1. WMo2S6 (P3m1, no. 156): r2SCAN and r2SCAN+rVV10 ωLO,max 473 cm⁻¹
2. HfMo2O8 (P-3m1, no. 164): r2SCAN and r2SCAN+rVV10 ωLO,max 1018 cm⁻¹